First-principles data

compound	space group	theory	remark	result
P-3m1 NiTe2(0001)/P42/mnm SnO2(110) interface, fit 3	-	r²SCAN+rVV10	this method failed a lab check: work of separation	work of separation (WoS) 0.699 J m-2
F-43m CdS(110)/F-43m NbRuSb(110) interface	-	r²SCAN+rVV10	-	work of separation (WoS) 1.87 J m-2; minimum interfacial distance 2.47 Å; interface dipole Δ 0.469 eV
Ti4Mn2O	Fd-3m	r²SCAN	-	B_0 124 GPa
Pnnm CaCl2(010) on top of Fm-3m PbSe(100)	-	r²SCAN+rVV10 with HSE06 band edges	-	hole barrier from CaCl2 into PbSe -4.02 eV; electron barrier from PbSe into CaCl2 2.72 eV